RuCo4Hf5 in P4/mmm; r2SCAN meta-GGA; electrons per atom (filled shells, Hf 5d): 3.1; band centre from the Fermi level (filled shells, Hf 5d): -2.68 eV; electrons per atom (filled shells, Co 3d): 7.8; band centre from the Fermi level (filled shells, Co 3d): -2.51 eV; electrons per atom (filled shells, Ru 4d): 7.4; band centre from the Fermi level (filled shells, Ru 4d): -2.83 eV
SrY2Mg in P4mm; r2SCAN meta-GGA; largest spin moment within a sphere: 0.41 μB
Ir4Rh4Fe in I4/mmm; r2SCAN meta-GGA; mean Bader basin volume (Fe): 9.3 Å³; mean Bader basin volume (Rh): 13.5 Å³; mean Bader basin volume (Ir): 15.2 Å³
Al3Ga8 in C2/m; r2SCAN meta-GGA; interband ε2 (0.5 eV): 207; interband ε2 (0.75 eV): 143; interband ε2 (1 eV): 82; interband ε2 (1.25 eV): 45; interband ε2 (1.5 eV): 33; interband ε2 (2 eV): 13
Sr2Ru12P7 in P-6; r2SCAN meta-GGA; states at the Fermi level: 0.50 per eV per atom
Ga3ZnHf2 in Cmmm; r2SCAN meta-GGA; shear modulus: 75.4 GPa; Young's modulus: 186 GPa; Poisson ratio: 0.23; density: 10.3 g/cm³; hydrostatic bulk modulus: 116 GPa; universal anisotropy index: 0.16
ZrCuIn in P-62m; r2SCAN meta-GGA; interband ε2 (3 eV): 12; interband ε2 (5 eV): 12
V3UCsO11 in P21/c; r2SCAN+rVV10; nearest neighbours (V–O): 1.58 Å; nearest neighbours (U–O): 1.77 Å; nearest neighbours (Cs–O): 2.97 Å
Y11Au4In9 in Cmmm; r2SCAN meta-GGA; theoretical band gap: 0.00 eV
C13H11N3O2 in P-1; r2SCAN+rVV10; nearest neighbours (H–N): 1.01 Å; nearest neighbours (C–H): 1.08 Å; nearest neighbours (C–N): 1.16 Å; nearest neighbours (C–O): 1.22 Å; nearest neighbours (C–C): 1.37 Å
ErBa2Cl7 in P21/c; r2SCAN+rVV10 shifted to the HSE06 gap (remark: 4f levels left out); onset of direct absorption at 1 per μm: 6.39 eV; theoretical onset above band gap: 0.07 eV; onset of direct absorption at 10 per μm: 6.76 eV; direct absorption at 589 nm: 0.00 per μm; efficiency of an ideal solar cell 0.5 μm thick by direct absorption: 0.0 %
cobalt(II) hexafluoroarsenate in P-1; r2SCAN+U+rVV10; elastic constant (C11): 50.2 GPa; elastic constant (C12): 16.5 GPa; elastic constant (C13): 14.2 GPa; elastic constant (C22): 78.3 GPa; elastic constant (C23): 19.1 GPa; elastic constant (C33): 40.8 GPa